Task: estimate the DFT-PBEsol result for Mo$_{6}$C$_{5}$ (C2/m, #12).
Answer: volume per atom 10.7 Å^3/atom

Task: estimate the r²SCAN+rVV10 result for ordered AlTe$_{0.5}$Se$_{0.5}$ (R3m, #160).
Answer: calculated smallest direct gap 1.768 eV

Task: estimate the PET-OMAD-S (machine-learned potential) result for Ti$_{2}$NbTa$_{2}$C$_{5}$ (Imm2, #44).
Answer: volume per atom 10.6 Å^3/atom

Q: What does DFT-PBEsol give for defect chalcopyrite ZnGa$_{2}$Se$_{4}$ ((001) in-plane biaxial strain of -2%)?
A: The electron band mass is 0.13 mₑ.

Task: estimate the MACE-MPA-0 (machine-learned potential) result for AlB$_{2}$ (P6/mmm, #191) (under biaxial strain of -4.5% in the (0001) plane, other dimensions fixed).
Answer: elastic strain energy 82.82 meV atom⁻¹ and mean in-plane stress σ$_{∥}$ (positive = tensile) -39.86 GPa

Task: estimate the DFT-r2SCAN result for WVO$_{4}$ (Cmmm, #65) (uniaxially strained by +2.4% along [100]).
Answer: electronic DOS in a window of about ±0.2 eV centered on the Fermi energy 0.256 states/eV per atom, DOS spin polarization near E$_{F}$ 73.07 % and maximum local spin moment 1.758 μ_B

Task: estimate the PET-OMAD-S (machine-learned potential) result for delta3-MoN (uniaxially strained by -1.5% along [0001]).
Answer: elastic strain energy 3.307 meV atom⁻¹ and stress along the uniaxial loading direction (positive for tension) -7.467 GPa

Q: What does DFT-PBEsol give for BAl$_{5}$As$_{6}$ (Pmm2, #25)?
A: The formation energy per atom is -0.28 eV atom⁻¹.

Task: estimate the DFT-PBE result for ordered In$_{0.25}$Al$_{0.75}$P (P3m1, #156) ((11$\bar{2}$0) in-plane biaxial strain of +1%).
Answer: volume per atom 22.5 Å^3/atom

Q: What does PET-MAD-S 1.6 (machine-learned potential) give for NbW$_{3}$Mo$_{2}$ (Amm2, #38) (uniaxially strained by +0.75% along [010])?
A: The elastic strain energy is 0.674 meV atom⁻¹ and the stress along the uniaxial loading direction (positive for tension) is 1.826 GPa.

Q: What does DFT (LDA) give for ZrTiV$_{2}$O$_{8}$ (Imm2, #44)?
A: The electronic DOS in a window of about ±0.4 eV centered on the Fermi energy is 0.369 states/eV per atom, the DOS spin polarization near E$_{F}$ is 67.31 % and the maximum local spin moment is 0.728 μ_B.

Q: What does MACE-MPA-0 (machine-learned potential) give for ScTaSbP (P$\bar{6}$m2, #187) (P$\bar{6}$m2 ordered phase, 35% dissimilar pairs)?
A: The volume per atom is 19.7 Å^3/atom.